Calculated properties

| Crystal | Symmetry | Case | Method | Remark | Result |
|---|---|---|---|---|---|
| Be$_{31}$InPTe$_{31}$ | P1, triclinic | - | r2SCAN | - | crystallographic density D$_{x}$ 4.99 g/cm³; energy relative to competing phases 4 meV per atom; E$_{coh}$ per atom 3.49 eV per atom |
| FeNi6Si | P4/mmm | (113) surface | r2SCAN | - | surface energy σ 2.3 J m-2 |
| InBO$_{3}$ | R32, rhombohedral | - | r2SCAN | - | magnetization M 0.0 μB/atom |
| Li$_{2}$WO$_{4}$·H$_{2}$O | P2$_{1}$, monoclinic | - | r2SCAN | - | ΔH$_{f}$ -2.0 eV per atom |
| CrV$_{2}$Te$_{3}$ | P6$_{3}$22, hexagonal | - | r²SCAN+rVV10 | the magnetic order is undecided | magnetization M 0.2 μB/atom |
| Zr3CoSi3 | Cmcm | - | r2SCAN | - | V/N 16 A^3/atom |
| CuGaSi2P4 | I-42m | - | r2SCAN | - | bulk modulus K 102 GPa |
| Li7TlCo8C32O32 | R3m | - | r2SCAN | - | crystallographic density D$_{x}$ 1.94 g/cm³; energy relative to competing phases 340 meV per atom; E$_{coh}$ per atom 5.64 eV per atom |
| K$_{2}$W$_{7}$S$_{16}$ (201) | Pc, monoclinic | - | r²SCAN+rVV10 | may be polar | surface energy σ 0.7 J m-2 |
| Bi$_{2}$GeTe$_{5}$ | P-1, triclinic | - | r²SCAN+rVV10 | - | magnetization M 0.0 μB/atom |
| AgCu$_{2}$TaTe$_{2}$S$_{2}$ | P2, monoclinic | - | r2SCAN | - | bulk modulus K 33 GPa |
| LaAu$_{3}$O$_{6}$ | P-3m1, trigonal | - | r2SCAN | - | magnetization M 0.0 μB/atom |
| KCuO2 | Pnma | - | r²SCAN+U | - | crystallographic density D$_{x}$ 3.19 g/cm³; energy relative to competing phases 25 meV per atom |
| CuGa$_{2}$O$_{3}$(OH) | P2$_{1}$/c, monoclinic | - | HSE06 | - | theoretical smallest direct band-gap energy E$_{g}$,dir 2.96 eV |
| NaSrWReO8 | I-4 | - | HSE06 | - | ΔH$_{f}$ -2.2 eV per atom |
| YZnAsO | R-3m, rhombohedral | - | HSE06 | - | V/N 17 A^3/atom |
| K14Ni8Sn9O32 | P1 | - | r²SCAN+U | - | largest atomic magnetic moment 1.71 μ_B; volume magnetization μ$_{0M}$ 0.00 T; energy of the lowest non-ferromagnetic order relative to the ferromagnetic state -1 meV per magnetic atom |
| Rh$_{2}$In$_{3}$Te | Fmm2, orthorhombic | - | r2SCAN | - | crystallographic density D$_{x}$ 9.34 g/cm³; energy relative to competing phases 146 meV per atom; E$_{coh}$ per atom 3.75 eV per atom; DOS at the Fermi level 0.53 per eV per atom |
| C15 CsBi$_{2}$ | - | - | r²SCAN+rVV10 | - | bulk modulus K 32 GPa |
| K$_{4}$Li$_{25}$ | I-43m, cubic | - | r2SCAN | - | ΔH$_{f}$ 0.1 eV per atom |
| HfZr3Fe6Al2 | Cm | - | r2SCAN | - | ΔH$_{f}$ -0.3 eV per atom |
| SrTa2N4 | Pnma | - | r²SCAN+rVV10 | - | magnetization M 0.0 μB/atom |
| Sc$_{2}$HfO$_{5}$ | C2/c, monoclinic | - | HSE06 | - | theoretical smallest direct band-gap energy E$_{g}$,dir 5.95 eV; theoretical band-gap energy (incl. SOC) 5.83 eV |
| Cu$_{2}$Ti$_{6}$O$_{13}$ | C2/m, monoclinic | - | r²SCAN+U | - | magnetization M 0.0 μB/atom |
| HgBe3I6 | R-3 | - | r²SCAN+rVV10 | - | crystallographic density D$_{x}$ 4.76 g/cm³; energy relative to competing phases 75 meV per atom; E$_{coh}$ per atom 2.62 eV per atom |
| AlO(OH) | P2$_{1}$/m, monoclinic | - | the RPA on parting layers (on PBEsol's orbitals, with r²SCAN+rVV10's spacing and relaxation) | - | exfoliation energy in the random phase approximation 77.4 meV/Å² |
| CaSn | Cmcm | (101) surface | r2SCAN | - | work function 3.8 eV |
| LiMn$_{31}$Si$_{8}$B$_{12}$ | Pm, monoclinic | - | r2SCAN | - | bulk modulus K 145 GPa |
| AgZn2InS4 | I-4 | - | the study of doping limits (r²SCAN, against HSE06's band edges) | - | VBM-referenced Fermi energy at the hole-doping limit 0.64 eV; E$_{C}$ − E$_{F}$ at the n-type doping limit 0.21 eV; minimum of the electron and hole doping limits 0.21 eV |
| mullite-type Bi$_{2}$Fe$_{4}$O$_{9}$ | - | - | HSE06 | - | ΔH$_{f}$ -1.6 eV per atom |
| Sc$_{4}$Hf$_{4}$C$_{6}$Bi | P2/m, monoclinic | interstitial He atom (He$_{\mathrm{i}}$) | r2SCAN | - | interstitial helium binding energy -0.42 eV; partial atomic volume of a single added He atom 2.2 Å^3; ΔM$_{tot}$ of the cell on adding one He atom 0.00 μ_B |
| Pd5RhTe4 | C2 | (110) surface | r2SCAN | on the PdRhTe2 side of (110), S next to Rh, H to Pd and Rh | DFT-r2SCAN energy of side-by-side H$_{2}$S dissociation products -0.68 eV |